First-principles data

With r2SCAN+rVV10, we obtain for a parallel bilayer of MgCl2 on ZrS2 with its upper layer shifted 7/12 of the cell's long diagonal from AbC CaB stacking (strain-matched to a common lattice, stacking letters run upward with anion sites capitalized, AbC AbC falls at 1/3) (remark: not checked against measurements) a stacking energy relative to AbC AbC of 12.02 meV per unit cell, a distance from the top atomic plane of the lower layer to the bottom atomic plane of the upper layer of 3.189 angstrom and an out-of-plane potential difference (top minus bottom, in vacuum) of 66.2 mV.
With optB86b-vdW, we obtain for a parallel bilayer of MgCl2 on PtSe2 midway between AbC AbC and AbC BcA stacking (sites lettered from the bottom, anions in capitals, strained to a common lattice) (remark: not checked against measurements; sensitive to the choice of valence shells) a stacking energy relative to AbC AbC of 11.42 meV per unit cell and a distance from the top atomic plane of the lower layer to the bottom atomic plane of the upper layer of 3.269 angstrom.
With r2SCAN+rVV10, we obtain for a bilayer of SnSSe (S-Sn-Se from the bottom) with its upper layer shifted 5/12 of the cell's long diagonal from AbC CaB stacking (sites lettered from the bottom, anions in capitals, AbC AbC is at 1/3) (remark: not checked against measurements) a stacking energy relative to AbC AbC of 11.04 meV per unit cell, a distance from the top atomic plane of the lower layer to the bottom atomic plane of the upper layer of 3.165 angstrom and an out-of-plane potential difference (top minus bottom, in vacuum) of 540.4 mV.
Calculations on a PtSe$_2$-supported ZrSSe layer (Se-Zr-S bottom to top) in AbC BcA registry (site order bottom to top, uppercase = anion, coherently strained layers) with rev-vdW-DF2 (remark: not checked against measurements; sensitive to the choice of valence shells) yield a stacking energy relative to AbC AbC of 35.48 meV per unit cell and a distance from the top atomic plane of the lower layer to the bottom atomic plane of the upper layer of 3.097 angstrom.
Calculations on a ZrSe$_2$-supported SnSSe layer (S-Sn-Se bottom to top) in AbC BcA registry (site order bottom to top, uppercase = anion, coherently strained layers) with r2SCAN+rVV10 (remark: not checked against measurements) yield a stacking energy relative to AbC AbC of 18.40 meV per unit cell, a distance from the top atomic plane of the lower layer to the bottom atomic plane of the upper layer of 3.141 angstrom, an out-of-plane potential difference (top minus bottom, in vacuum) of 216.3 mV, an interlayer shear mode of rigid layers of 13.0 cm^-1, an interlayer breathing mode of rigid layers of 29.7 cm^-1 and a net number of electrons transferred per unit area from the lower layer to the upper layer of 2.69 ×10¹² cm⁻².
Calculations on the PtSSe/ZrS$_2$ heterobilayer (PtSSe on top, Se-Pt-S from the bottom) with the top layer slid 7/12 of the long cell diagonal from AbC CaB stacking (strain-matched to a common lattice, stacking letters run upward with anion sites capitalized, AbC AbC falls at 1/3) with r2SCAN+rVV10 (remark: not checked against measurements) yield a stacking energy relative to AbC AbC of 22.00 meV per unit cell, a distance from the top atomic plane of the lower layer to the bottom atomic plane of the upper layer of 3.186 angstrom and an out-of-plane potential difference (top minus bottom, in vacuum) of -652.7 mV.
With HSE06-D3(BJ) on r2SCAN+rVV10 geometries, we obtain for a bilayer of PtSSe (S-Pt-Se from the bottom) on SnS2 in AbC BcA stacking (sites lettered from the bottom, anions in capitals, strained to a common lattice) (remark: not checked against measurements; sensitive to the layer spacing, which this method didn't relax) a stacking energy relative to AbC AbC of 13.58 meV per unit cell.